Simulation summary

- HfTi$_{2}$Fe$_{2}$OsAl$_{6}$ [Cm]: HSE (remark: doubtful: it includes the strain energy of another functional's geometry) mixing energy relative to HfTi$_{2}$Os$_{3}$Al$_{6}$ and HfTi$_{2}$Fe$_{3}$Al$_{6}$ in the Imm2 structure -6.985 meV per atom